Calculated properties

monoclinic O6SnZr2 (No. 14) was studied in r2SCAN+rVV10, where its calculated band-gap energy equals 3.82 eV.
Within r2SCAN+rVV10, In2Ge2Te5 (P1) is found to have a mean atomic volume of 31.9 A^3/atom.